| Crystal | Symmetry | System | Theory | Result |
|---|---|---|---|---|
| WO3 | P2_1/c | Mn at an interstitial site (Mn_{i}) | r²SCAN | Bader charge of the Mn atom (defect charge +4) 2.00 e; Bader charge of the Mn atom (defect charge +3) 1.83 e; Bader charge of the Mn atom (defect charge +2) 1.57 e |
| Al7BN8 | Cm | Mn replacing Al (Mn_{Al}), an ordered alloy, on the 4b site with 4 N neighbours at a mean 1.90 Å | r²SCAN | Bader charge of the Mn atom (defect charge +3) 1.70 e; Bader charge of the Mn atom (defect charge +2) 1.67 e; Bader charge of the Mn atom (defect charge +1) 1.61 e; Bader charge of the Mn atom (defect charge 0) 1.48 e; Bader charge of the Mn atom (defect charge -1) 1.26 e; Bader charge of the Mn atom (defect charge -2) 0.83 e |
| ordered Hf0.5Zr0.5O2 | P-1 | Mn at an interstitial site (Mn_{i}), an ordered alloy | r²SCAN | Bader charge of the Mn atom (defect charge +4) 1.87 e; Bader charge of the Mn atom (defect charge +3) 1.66 e; Bader charge of the Mn atom (defect charge +2) 1.32 e; Bader charge of the Mn atom (defect charge 0) 0.74 e; Bader charge of the Mn atom (defect charge -1) 0.54 e; Bader charge of the Mn atom (defect charge -2) 0.28 e |